Calculated properties

Crystal & Space group & Case & Functional & Result \\
\hline
W2MoSi6 & C222 & +1.5% uniaxial strain along [100] & DFT-HSE06 & calculated bandgap energy 0.31 eV \\
Co2NiSi6 & I4/mmm & +1.2% biaxial strain in the (001) plane & DFT-PBEsol & DOS near E$_F$ (about ±0.2 eV) 0.240 states/eV per atom; energy relative to the unstrained structure 2.711 meV per atom; average in-plane stress (tensile positive) 2.682 GPa \\